crystal, case, method, remark, ²⁷Al Fermi contact coupling A_iso [MHz], b(²⁷Al) = (A_∥ − A_iso)/2 [MHz]
aluminum nitride, "Os-on-Al substitution (Os_Al), charge +3, spin 1, about C3v symmetry, nucleus: Al with 4 N at 1.86 to 2.01 Å, 3.23 Å from the atom with the most spin, mean of 3 alike", r2SCAN on HSE06 geometries, the isotropic part lacks core polarization, 3.55, 1.65